compound	symmetry	functional	remark	negative of the reaction energy for H2 uptake [eV per molecule]
GaCuZr4	I422	r²SCAN	the crystal is unstable	1.92